| formula | symmetry | case | measured | functional | remark | result |
|---|---|---|---|---|---|---|
| tetragonal V₂TiN(100) slab | P4/nmm | thickness t = 9.0 Å | - | r²SCAN+D3(BJ)-ATM | - | work function Φ 3.50 eV |
| tetragonal Rh₈Ti(110) slab | I4/mmm | thickness t = 5.7 Å | - | r²SCAN+SOC | - | theoretical VBM–CBM gap 0.00 eV |
| Ba7LaBi2Se4 | P1 | far pair | - | PBEsol | - | D(E) averaged from about 0.4 eV below to about 0.4 eV above E_F 0.745 states/eV per atom; energy of the pair relative to the two isolated defects -0.086 eV |
| tetragonal NbTiSb(100) slab | I4mm | thickness t = 8.8 Å | - | vdW-DF3-opt2 | - | work function Φ 3.98 eV |
| tetragonal GaZnAg₆ | P4/mmm | point defect Znᵢ⁰, simulation box of 32 atoms | - | r2SCAN | - | D(E) averaged from about 0.4 eV below to about 0.4 eV above E_F 0.270 states/eV per atom |
| orthorhombic Al₂MgO₄ | Cmcm | point defect Sb_Mg, 1-in-10 replacement | - | PBEsol | - | M_tot per cell 1 Bohr magnetons; highest spin moment of any atom 0.196 Bohr magnetons |
| ceria (CeO2) | Fm-3m | Ge substituting for O, 12.5% Ge | undoped CeO2 (cubic, Fm-3m): band gap 3.2 eV | HSE06 | - | theoretical largest energy gap near the Fermi level 2.349 eV; theoretical electronic gap between occupied and empty levels 1.067 eV |
| cubic Pd₄FeZr | F4̄3m | - | - | r²SCAN-L | doubtful: it includes the strain energy of another functional's geometry | heat of formation -0.17 eV/atom |
| tetragonal InLa₄Te₃(100) slab | I4/mmm | thickness t = 9.6 Å | - | HSE06 | - | work function Φ 3.07 eV |
| trigonal RhBaO₆I | P312 | point defect Heᵢ⁰, relative to the pure elements, supercell of 27 atoms | - | AM05 | doubtful: it includes the strain energy of another functional's geometry | formation enthalpy 0.37 eV |
| MgYCu | C2/m | Sn substituting for Mg, 1 in 12 | - | MGGAC | - | D(E) averaged from about 0.4 eV below to about 0.4 eV above E_F 0.653 states/eV per atom |
| monoclinic SnGeSiC₇ | Cm | - | - | PET-MAD-S 1.6 (machine-learned potential) | - | shear modulus (VRH average) 171.4 GPa; Young's modulus E in the Hill approximation 414.3 GPa; maximum zone-centre vibrational frequency of the computational cell 1081 1/cm; formation energy referenced to the Cm phases of SnGeSi₈ and SnGeC₈ -116.8 meV atom⁻¹; VRH Poisson's ratio 0.209; longitudinal acoustic velocity (polycrystalline average) 9.403 km/s |
| tetragonal NiRu₂Hf₃(110) slab | P4/mmm | thickness t = 4.5 Å | - | SevenNet-0 (machine-learned potential) | - | surface energy γ 1.52 J/m2 |
| hexagonal BiAgSr(112̄0) slab | P6₃mc | thickness t = 7.3 Å | - | PBEsol | - | average nearest-neighbor distance ⟨d_NN⟩ 3.011 Å; height difference between the highest and lowest nuclei in the film 5.340 Å; smallest interatomic separation 2.877 Å |
| orthorhombic AlGaSc₃N₅(010) slab | Imm2 | thickness t = 8.8 Å | - | r2SCAN | - | electron affinity (EA) 2.89 eV |
| monoclinic Ni₄PtIr₃Si₈ | Pm | point defect V_Ni⁰ (site 4 of 4), simulation box of 32 atoms | - | HSE12 | - | D(E) averaged from about 0.4 eV below to about 0.4 eV above E_F 0.159 states/eV per atom |